With optB88-vdW//rev-vdW-DF2, we obtain for the reaction CoCp(CO)2* + O* → Co(cyclo[CCHCHCHCH])(CO)2* + OH* on Co(0001) (remark: the same calculation in rev-vdW-DF2 missed its lab check) an activation barrier from reactants adsorbed at infinite separation of 1.33 eV.
Calculations on the reaction MoO2F2* + H* → MoO2F* + HF* on Mo(110) with rev-vdW-DF2 (remark: this method missed its lab check; only an estimate, as no saddle converged) yield an activation barrier from reactants adsorbed at infinite separation of 1.94 eV.
Calculations on the reaction IrCp(CO)2* + O* → Ir(CO)2* + cyclo[CH(O)CHCHCHCH]* on Ir(211) with optB88-vdW//rev-vdW-DF2 (remark: the same calculation in rev-vdW-DF2 missed its lab check; a pose with a barely broken bond is lower; a much lower path may exist; only an estimate, as no saddle converged) yield an activation barrier from reactants adsorbed at infinite separation of 2.42 eV.
Calculations on the reaction Ru(EtCp)2* + H* → Ru(EtCp)* + EtCpH* on Ru(0001) precovered with 10.1 H per nm² (1.59 nm² cell, EtCpH: 1-ethylcyclopentadiene) with optB88-vdW//rev-vdW-DF2 (remark: the same calculation in rev-vdW-DF2 missed its lab check on clean surfaces' barriers; the search may have missed a lower arrangement of the layer; the path may rise further; only an estimate, as no saddle converged) yield an activation barrier from reactants adsorbed at infinite separation of 1.05 eV.
With optB88-vdW//rev-vdW-DF2, we obtain for the reaction Rh(acac)(CO)2* + O* → Rh(CO)2* + CH3C(O)2CHC(CH3)O* on Rh(111) precovered with 7.6 O per nm² (1.57 nm² cell, acac: acetylacetonate) (remark: the same calculation in rev-vdW-DF2 missed its lab check on clean surfaces' barriers; the layer rearranges into a higher form than its reference, and a lower one may exist; the search may have missed a lower arrangement of the layer; the barrier may be too low, as DFT didn't follow the whole path; DFT didn't follow the whole path) an activation barrier from reactants adsorbed at infinite separation of 2.08 eV.
Calculations on the elementary step Al(N(CH3)2)2* + RhF6* → Al(N(CH3)2)2F* + RhF5* on RhAl(110) with mixed Al/Rh termination with rev-vdW-DF2 (remark: this method missed its lab check; the path may rise further; a lower minimum lies just before the saddle; only an estimate, as no saddle converged; further bonds break past the saddle; the top lies below the separated reactants or products) yield an activation barrier from reactants adsorbed at infinite separation of -0.42 eV.
With r2SCAN+rVV10//rev-vdW-DF2, we obtain for the reaction Ti(N(CH3)2)2Cl2* + H* → Ti(N(CH3)2)2Cl* + HCl* on Al-terminated Al3Ti(110) (remark: the same calculation in rev-vdW-DF2 missed its lab check) an activation barrier from reactants adsorbed at infinite separation of 1.98 eV.
With optB88-vdW//rev-vdW-DF2, we obtain for the reaction Ti(N(CH3)2)* + H* → Ti* + HN(CH3)2* on Si-terminated C54-TiSi2(111) (remark: the same calculation in rev-vdW-DF2 missed its lab check; only an estimate, as no saddle converged) an activation barrier from reactants adsorbed at infinite separation of 1.22 eV.
Calculations on the reaction Al(CH3)2Cl* + TiBr4* → Al(CH3)2BrCl* + TiBr3* on Al-terminated γ-TiAl(110) with RPBE//rev-vdW-DF2 (remark: may include the slab's own magnetism; the program warned about an electronic state; close to its periodic image, so may depend on the cell's size; only an estimate, as no saddle converged; further bonds break past the saddle) yield an activation barrier from reactants adsorbed at infinite separation of 1.21 eV.
Calculations on *AlH3 + *NiCl2 → *AlH3Cl + *NiCl on the mixed Al/Ni-terminated NiAl(110) surface with rev-vdW-DF2 (remark: this method missed its lab check; the saddle has no imaginary mode on a rigid slab; close to its periodic image, so may depend on the cell's size; the saddle is only one stage's, and another may be higher; DFT didn't follow the whole path) yield an activation barrier from reactants adsorbed at infinite separation of 0.14 eV.
Calculations on the reaction Cu(hfac)* + H* → Cu* + Hhfac* on Cu(111) (Hhfac: hexafluoroacetylacetone (enol), hfac: hexafluoroacetylacetonate) with rev-vdW-DF2 (remark: this method missed its lab check; the saddle has no imaginary mode on a rigid slab; the saddle is only one stage's, and another may be higher; DFT didn't follow the whole path) yield an activation barrier from reactants adsorbed at infinite separation of 1.16 eV.
With rev-vdW-DF2, we obtain for the reaction H2* + F* → HF* + H* on Mo/Si-terminated tetragonal MoSi2(110) (remark: this method missed its lab check) an activation barrier from reactants adsorbed at infinite separation of 1.12 eV.
Calculations on the reaction Ir(CH2CHCH2)2* + H* → Ir(CH2CHCH2)* + CH3CHCH2* on Al/Ir-terminated IrAl(110) with r2SCAN+rVV10//rev-vdW-DF2 (remark: the same calculation in rev-vdW-DF2 missed its lab check; a bond is so stretched that an adsorbate may be little more than its pieces; the path may not begin at the reactant's pose) yield an activation barrier from reactants adsorbed at infinite separation of 0.98 eV.
With rev-vdW-DF2, we obtain for the reaction SiCl* + H* → HCl* + Si* on Si-terminated Mo5Si3(110) (remark: this method missed its lab check) an activation barrier from reactants adsorbed at infinite separation of 2.00 eV.
Calculations on the elementary step *HCl + *O → *OH + *Cl on the Si-terminated (011) surface of IrSi (lattice parameters b < a < c) with r2SCAN+rVV10//rev-vdW-DF2 (remark: the same calculation in rev-vdW-DF2 missed its lab check) yield an activation barrier from reactants adsorbed at infinite separation of 0.11 eV.
Calculations on SiF_ads + H_ads -> HF_ads + Si_ads on t-WSi2(112) (Si-terminated) with r2SCAN+rVV10//rev-vdW-DF2 (remark: the same calculation in rev-vdW-DF2 missed its lab check; the surface itself rearranges) yield an activation barrier from reactants adsorbed at infinite separation of 2.41 eV.